Simulation summary

Sn2TiS2Se4 (P3m1) by vdW-DF3-opt2 → atomic volume 23.7 Å^3/atom
ScNaTe2 (R3m), on the lattice of ScAgTe2 by B1WC → computed lowest direct bandgap 2.392 eV
AsTe (I4/mmm) by r2SCAN → atomic volume 27.5 Å^3/atom
SnCdZn6Se8 (P-42m) by LMBJ → hole conductivity effective mass (directional harmonic mean) 0.817 m₀